Computed values

1. Sc₃In₃(NO₃)₂F₁₆ [P1̄]: r2SCAN formation energy -2.7 eV per atom
2. TaMoC [C2/m]: r2SCAN formation energy -0.4 eV per atom